DFT results

Crystal & Space group & Theory & ΔH$_{f}$ [eV atom⁻¹] & expt. \\
\hline
pyrite IrO$_{2}$ & - & DFT (LDA) & -1.10 & IrO2 (P42/mnm): formation enthalpy = -241.5 kJ/mol (298 K) \\
In2SbCl & R-3m & PET-OMat-S (machine-learned potential) & -0.38 & - \\